Computed values

* GeSi3 (P-4m2), substitutional La impurity at the Si site, an ordered alloy, on the 2g site with 2 Si + 2 Ge neighbours at a mean 2.38 Å: DD-RSH-CAM (remark: this method missed its lab check) highest stable charge 1 e, lowest stable charge -1 e